Computed values

Crystal & Symmetry & System & Functional & Remark & Result \\
\hline
AlCu₃ & Pmmn & Al randomly substituted for Cu, 8% of Cu sites, equivalent to 6.2 per 100 total lattice sites & PBEsol & - & density 7.08 g/cm³; volume change from the perfect crystal with as many sites (uncertain by 0.5 points or more) 2.6 % \\
amorphous-phase TiB₂ & - & spin polarization not included & RPBE on rescaled r2SCAN cells & not checked against measurements; a learned potential made the glass & density 4.07 g/cm³ \\
solid Al2(C6H11O)2Cl4 (C6H11O has SMILES [O-]C1CCCCC1) & - & molecular solid crystallizing in P1̄, primitive cell containing 1 formula unit & rev-vdW-DF2 & - & density 1.497 g/cm³; lowest optical phonon wavenumber at Γ 50 cm-1 \\
zinc- and tungsten-codoped wurtzite GaN, with 6.25% and 2.08% of cation sites occupied, respectively & - & fully relaxed, single Ga₄₄Zn₃WN₄₈ SQS & r2SCAN+rVV10 & - & density 6.244 g/cm³; effective polar phonon frequency (perpendicular to c) 538 cm-1; effective polar phonon frequency (along c) 503 cm-1 \\
wurtzite AlN with Ca on 16.7% of the cation sites and Sn on 16.7% of the cation sites & - & stress-free, one quasi-random Al32Ca8Sn8N48 cell & r2SCAN+rVV10 & - & density 4.002 g/cm³; effective polar phonon frequency (perpendicular to c) 557 cm-1; effective polar phonon frequency (along c) 502 cm-1 \\
tetragonal (P42/nmc) Hf0.5Zr0.5O2 with Al on 12.5% of the cation sites and compensating vacancies on 3.12% of the O sites & - & clamped to the polar phase's (111) plane at +2% biaxial strain, in its own lowest orientation, one quasi-random Hf14Zr14Al4O62 cell & r2SCAN+rVV10 & the tetragonal cell is distorted, and is tetragonal only on average & density 7.562 g/cm³; effective polar phonon frequency 266 cm-1 \\
boron- and gadolinium-codoped wurtzite AlN, with 16.7% and 16.7% of cation sites occupied, respectively & - & fully relaxed, single Al₃₂B₈Gd₈N₄₈ SQS & r2SCAN+rVV10 & - & density 4.519 g/cm³; effective polar phonon frequency (perpendicular to c) 546 cm-1; effective polar phonon frequency (along c) 497 cm-1 \\
tetragonal (P42/nmc) HfO2 with Ce on 6.25% of the cation sites & - & clamped to the polar phase's (111) plane at -1% biaxial strain, in its own lowest orientation, one quasi-random Hf30Ce2O64 cell & r2SCAN+rVV10 & the tetragonal cell is distorted, and is tetragonal only on average & density 9.943 g/cm³; effective polar phonon frequency 298 cm-1 \\